Computed values

crystal	space group	case	functional	remark	incompressibility [GPa]
orthorhombic FeP2PdSr	F222	-	PET-OMat-S (machine-learned potential)	-	58
cubic CoNi7	Fm-3m	-	MEAM (force field)	-	195
trigonal Cd2HgMgSe4	P3m1	-	HSE06	-	50
tetragonal AuPd3Y2	P4mm	-	HSE12	-	104
tetragonal CuHfN2	I41/amd	-	PET-MAD-S 1.6 (machine-learned potential)	-	202
tetragonal FeGaTi	I4mm	keeping the VFeGa lattice	r2SCAN	-	237
TlMgBiI6	P312	-	optB88-vdW	-	22
CeCoNiP2	P4/nmm	-	SevenNet-l3i5 (machine-learned potential)	-	165
trigonal Al2O6Te	P-31m	-	PBEsol	-	235
orthorhombic ordered Ti0.75Hf0.25Mn	Fmmm	-	SevenNet-0 (machine-learned potential)	-	174
tetragonal MgNa2S4Ti	I-42m	-	PBEsol	-	34
La2FeAlO6	P4/mmm	-	PBEsol	doubtful	209